Computed values

| Formula | Symmetry | System | Method | Remark | Result |
|---|---|---|---|---|---|
| HfSiO$_{4}$ | I4$_{1}$/amd | In on the Si site (In$_{Si}$) | HSE06 | this charge state isn't settled | distance from the In atom to its nearest neighbour, O (charge -3) 2.08 Å; displacement of the In atom from the lattice site (charge -3) 0.67 Å |
| corundum-type Ga$_{2}$O$_{3}$ | - | In on the Ga site (In$_{Ga}$) | r²SCAN | - | distance from the In atom to its nearest neighbour, O (charge 0) 2.04 Å; displacement of the In atom from the lattice site (charge 0) 0.08 Å |
| ordered PbZr$_{0.5}$Ti$_{0.5}$O$_{3}$ | R3m | In on the Pb site (In$_{Pb}$), on the 3a site with 9 O neighbours at a mean 2.77 Å | HSE06 | - | distance from the In atom to its nearest neighbour, O (charge +1) 2.26 Å; displacement of the In atom from the lattice site (charge +1) 0.18 Å; distance from the In atom to its nearest neighbour, O (charge -1) 2.62 Å; displacement of the In atom from the lattice site (charge -1) 0.10 Å |
| tetragonal perovskite PbTiO$_{3}$ | - | In on the Pb site (In$_{Pb}$) | HSE06 | - | distance from the In atom to its nearest neighbour, O (charge +1) 2.27 Å; displacement of the In atom from the lattice site (charge +1) 0.20 Å |
| ordered Hf$_{0.5}$Zr$_{0.5}$O$_{2}$ | Cmmm | In on the Zr site (In$_{Zr}$) | DD-RSH-CAM | - | distance from the In atom to its nearest neighbour, O (charge +1) 2.03 Å; displacement of the In atom from the lattice site (charge +1) 0.32 Å; distance from the In atom to its nearest neighbour, O (charge 0) 2.11 Å; displacement of the In atom from the lattice site (charge 0) 0.12 Å; distance from the In atom to its nearest neighbour, O (charge -1) 2.15 Å; displacement of the In atom from the lattice site (charge -1) 0.00 Å |
| cubic SrTiO$_{3}$ | Pm$\bar{3}$m | In on the Ti site (In$_{Ti}$) | r²SCAN | this charge state isn't settled | distance from the In atom to its nearest neighbour, O (charge 0) 2.08 Å; displacement of the In atom from the lattice site (charge 0) 0.03 Å |
| MgAl$_{2}$O$_{4}$ spinel | Fd$\bar{3}$m | In on the Mg site (In$_{Mg}$) | DD-RSH-CAM | - | distance from the In atom to its nearest neighbour, O (charge +1) 2.00 Å; displacement of the In atom from the lattice site (charge +1) 0.00 Å; distance from the In atom to its nearest neighbour, O (charge 0) 2.09 Å; displacement of the In atom from the lattice site (charge 0) 0.00 Å; distance from the In atom to its nearest neighbour, O (charge -1) 2.20 Å; displacement of the In atom from the lattice site (charge -1) 0.01 Å |
| C-type dysprosium oxide | - | In substitutional on Dy, substitutional site 8a, coordination number 6 with O ligands, mean bond length at the site 2.28 Å | r²SCAN | this charge state isn't settled | distance from the In atom to its nearest neighbour, O (charge +1) 2.18 Å; displacement of the In atom from the lattice site (charge +1) 0.10 Å |
| ZrO$_{2}$ | P4$_{2}$/nmc | In on the Zr site (In$_{Zr}$) | DD-RSH-CAM | this charge state isn't settled | distance from the In atom to its nearest neighbour, O (charge +1) 2.08 Å; displacement of the In atom from the lattice site (charge +1) 0.04 Å; distance from the In atom to its nearest neighbour, O (charge -1) 2.11 Å; displacement of the In atom from the lattice site (charge -1) 0.01 Å; distance from the In atom to its nearest neighbour, O (charge -3) 2.48 Å; displacement of the In atom from the lattice site (charge -3) 0.00 Å |
| ferroelectric LiNbO3 | R3c | In on Li's site | HSE06 | - | distance from the In atom to its nearest neighbour, O (charge +2) 2.08 Å; displacement of the In atom from the lattice site (charge +2) 0.07 Å; distance from the In atom to its nearest neighbour, O (charge +1) 2.09 Å; displacement of the In atom from the lattice site (charge +1) 0.04 Å |
| monoclinic HfO$_{2}$ | - | In on the Hf site (In$_{Hf}$) | r²SCAN | - | distance from the In atom to its nearest neighbour, O (charge +1) 2.08 Å; displacement of the In atom from the lattice site (charge +1) 0.14 Å; distance from the In atom to its nearest neighbour, O (charge 0) 2.11 Å; displacement of the In atom from the lattice site (charge 0) 0.12 Å; distance from the In atom to its nearest neighbour, O (charge -1) 2.11 Å; displacement of the In atom from the lattice site (charge -1) 0.05 Å |
| tetragonal BaTiO$_{3}$ | P4mm | In on the Ba site (In$_{Ba}$) | DD-RSH-CAM | the perfect host is probably unstable at 0 K | distance from the In atom to its nearest neighbour, O (charge +1) 2.12 Å; displacement of the In atom from the lattice site (charge +1) 0.89 Å; distance from the In atom to its nearest neighbour, O (charge 0) 2.24 Å; displacement of the In atom from the lattice site (charge 0) 0.69 Å; distance from the In atom to its nearest neighbour, O (charge -1) 2.64 Å; displacement of the In atom from the lattice site (charge -1) 0.20 Å |